Computed values

* Zr2O (I41/amd), (105) surface: r2SCAN vacuum work function 2.9 eV
* CuCoO₂ delafossite: r²SCAN+U density 6.51 g/cc, energy above the convex hull of competing phases -16 meV/atom
* Sn4Se3S5 (R3m): r2SCAN density 4.82 g/cc, energy above the convex hull of competing phases 9 meV/atom, cohesion energy 3.41 eV atom⁻¹
* CuMg₂₈MnO₃₂ (#123): r²SCAN+U volume per atom 10 Å^3/atom
* Ti3Al5 (Pmmm): r2SCAN heat of formation -0.4 eV atom⁻¹
* IrPd₁₂Cu₇Au₁₂ (#221): r2SCAN density 14.62 g/cc, cohesion energy 3.96 eV atom⁻¹, density of states at the Fermi level 0.472 per eV per atom
* MgZn₃TeS₃ (#160): r²SCANh calculated band gap Eg 1.5 eV
* LiMgScNb6O11 (P21/m): r2SCAN energy above the convex hull of competing phases 26 meV/atom
* Ca3MgCdSb2Te2 (R3m): r²SCAN+rVV10 G 27 GPa, Young's modulus E 68 GPa
* MnFeVSb₂(PO₄)₆ (#1): r²SCAN+U G 41 GPa, Young's modulus E 99 GPa
* NaHfO(AsO₄) (#33): r2SCAN incompressibility 38 GPa
* ZnGa₁₁N₁₂(11-20) surface (#157): r2SCAN surface energy γ 1.8 J m-2